First-principles data

r2SCAN+rVV10 run on (001) B1 PbTe surface, slab thickness = 19.7 Å finished: VBM depth below vacuum = 4.87 eV; vs experiment: PbTe (Fm-3m): ionisation energy 5 eV (sum of gap and electron affinity)
PBE+D3(BJ) run on ZrSnSe2Te2 [Pm, #6] finished: average volume per atom = 28.6 Å^3/atom
DFT-PBE run on delta-Ni2Al3 [P-3m1], (0001) surface, 14.8 Å film finished: surface energy per unit area = 1.69 J/m²
vdW-DF-cx run on MgIn2Se4 [R-3m], sheet, 1 layer finished: energy of cleavage = 0.29 J/m²
DFT-PBE run on WO2 [P63/mmc, #194], 2D sheet, 3L finished: VBM depth below vacuum = 6.24 eV
DFT-PBEsol run on (11-20) In2AlSb3 surface [P3m1, #156], slab thickness = 4.5 Å finished: VBM depth below vacuum = 4.93 eV
DFT-PBE run on (111) γ′-TiCo3 surface, slab thickness = 6.1 Å finished: N(E) within ~0.2 eV of EF = 1.086 states/eV per atom, near-EF spin polarization = -56.35 %, largest atomic spin magnetic moment = 1.278 Bohr magnetons
EAM (force field) run on TiWMoNi [F-43m, #216] (remark: without LO-TO splitting) finished: top zone-centre optical mode = 272 cm^-1
DFT-r2SCAN run on HfNbTi2O8 [Pmmm, #47], neutral O vacancy (V_O) (next to 2 Nb and 1 Ti), 36 atoms/cell finished: mean outward relaxation of the nearest neighbours around the defect = -0.144 Å, max. displacement of host atoms = 0.228 Å
revTPSS run on (11-20) Al2PAs surface [R3m, #160], slab thickness = 9.9 Å (remark: doubtful: it includes the strain energy of another functional's geometry) finished: surface energy per unit area = 0.82 J/m²
DFT-PBE run on PbSnTe3 [R3m] finished: average volume per atom = 33.5 Å^3/atom
PET-MAD-S 1.6 (machine-learned potential) run on (11-20) HgCdSeTe surface [R3m, #160], slab thickness = 4.6 Å finished: surface energy per unit area = 0.21 J/m²